Calculated properties

Ni3Sn4 [C2/m] by RPBE (remark: not checked against measurements) => square of the intraband plasma energy, xx component along the a axis 17.0 eV², (ħω_p,yy)² along b 29.5 eV², zz component of the squared Drude plasma energy 18.2 eV²